First-principles data

r2SCAN run on K6O2S in P-31m, at 3 GPa (remark: without LO-TO splitting) finished: highest optical phonon frequency at Γ = 344 cm^-1
PBEsol run on tetragonal CoAu2Ba2O2Se2 in I4/mmm, with the lattice vectors of Ba2Ag2CoO2Se2 finished: nearest-neighbor distance averaged over all atoms = 2.510 Å, mean bond length between the Au site and its 8 nearest neighbours = 2.809 Å
HSE06 run on Ta2NbWRu2 in Cmmm finished: ΔEf = -0.42 eV/atom
MACE-MPA-0 (machine-learned potential) run on trigonal Zn2CaSrSi2 in P-3m1 (remark: without LO-TO splitting) finished: highest optical phonon frequency at Γ = 255 cm^-1
MACE-MPA-0+D3(BJ) (machine-learned potential) run on tetragonal In4AsPSb2 in I-4, uniaxial [001] strain of +2%, laterally clamped finished: strain energy per atom = 2.390 meV per atom, applied uniaxial stress (σ > 0 for tension) = 1.238 GPa
r2SCAN+D4 run on rhombohedral BiSrBaBr in R-3m finished: one-third of the trace of the high-frequency dielectric tensor = 5.495, orientationally averaged refractive index in the long-wavelength limit = 2.344, birefringence (ne − no) = -0.144
PBEsol run on triclinic TlRb3CsBr5 in P1 finished: volume per atom = 40.4 Å³ per atom
PBEsol run on monoclinic Cd3Ca2Se4Te in Cm, uniaxially strained by +0.75% along [100] (remark: without LO-TO splitting) finished: highest optical phonon frequency at Γ = 202 cm^-1
PBEsol run on monoclinic Ba2SeS2 in C2/m finished: ΔEf = -1.71 eV/atom
HSE06 run on hexagonal Sn2Al3CoSc3 in P-62m, with the lattice vectors of Sc3CoAl3Ge2 finished: theoretical Eg = 0.00 eV
HSE12s run on tetragonal GaCu2AgS4 in I-42m finished: density of states N(E) averaged over approximately EF ± 0.2 eV = 0.591 states/eV per atom
BLYP run on Ca2Au in Cmce, -1% uniaxial strain along [100] finished: density of states N(E) averaged over approximately EF ± 0.2 eV = 0.833 states/eV per atom
HSE06 run on monoclinic In3AlSi2S2 in C2 (remark: doubtful: it includes the strain energy of another functional's geometry) finished: ΔE_mix vs. I-42d Al2SiS and I-42d In2SiS = -7.160 meV per atom
LDA run on orthorhombic GeSSe in I212121 (remark: doubtful: it relaxed to a cell whose proportions differ from the given one's by over 8%) finished: ΔEf = -0.30 eV/atom
MACE-MPA-0 (machine-learned potential) run on Sc2RuPd in P4/mmm finished: volume per atom = 17.2 Å³ per atom
HSE06 run on tetragonal Al2Ru5Nb2Ti in P4/mmm finished: theoretical Eg = 0.00 eV
MS2 run on hexagonal Zr2HfB6 in P6/mmm finished: ΔEf = -1.03 eV/atom
LDA run on MgCd3S4 in P3m1 finished: volume per atom = 23.5 Å³ per atom
PBEsol run on tetragonal InCuSiS4 in I-4, biaxially strained by +0.5% in the (001) plane finished: strain energy per atom = 0.142 meV per atom, average in-plane stress (tensile positive) = 0.215 GPa
r2SCAN+rVV10 run on tetragonal ordered Mg0.6Zn0.4Te in I-4m2 finished: volume per atom = 31.2 Å³ per atom
PBEsol run on La2CuBiS5 in Ima2 (remark: without LO-TO splitting) finished: highest optical phonon frequency at Γ = 364 cm^-1
PBEsol run on monoclinic Ga2AlCu3S6 in C2/m (remark: doubtful) finished: electron band mass = 0.32 m_e
PET-MAD-S 1.6 (machine-learned potential) run on monoclinic Au2ThRb2Te4 in C2/m finished: ΔEf = -1.06 eV/atom
MACE-MPA-0 (machine-learned potential) run on Y3PtAg2 in P4/mmm finished: frequency of the highest optical mode at Γ in the computed cell = 146.1 cm^-1